WGeSi (Cm) | SevenNet-l3i5 (machine-learned potential) | volume per atom 14.6 Å^3/atom
Cd$_{2}$MgSe$_{3}$ (P3m1) | PBE (remark: without LO-TO splitting) | highest-frequency Γ mode without LO–TO splitting 278 cm^-1
antiperovskite Cr3GaN (Pm-3m), -1.2% biaxial strain in the (001) plane | r2SCAN | volume per atom 10.8 Å^3/atom
FeCoNi2 (F-43m) | PBE | electronic DOS in a window of about ±0.2 eV centered on the Fermi energy 1.093 states/eV per atom | Fermi-surface average of v$_{F}$ 2.293 10⁵ m/s | spin polarisation of the electronic states near the Fermi level -68.02 % | largest local magnetic moment (spin contribution) 2.652 μ_B
AgMnTi2F11 (C2/m) | PBE+U | E$_{form}$ -3.24 eV atom⁻¹
Si5C4Ge (I-4) | rev-vdW-DF2 | lowest optical phonon frequency at Γ (imaginary shown as negative) 222.6 cm^-1
MoW$_{2}$TiS$_{8}$ (P3m1), uniaxial strain ∥ [11$\bar{2}$0]: +1.5% | GFN1-xTB (tight binding) | electronic DOS in a window of about ±0.4 eV centered on the Fermi energy 0.255 states/eV per atom | elastic strain energy 1.870 meV per atom | longitudinal stress in uniaxial tension (+) or compression (−) 2.257 GPa
Ge$_{2}$SSe, atomically thin sheet | PBEsol | electron affinity 3.38 eV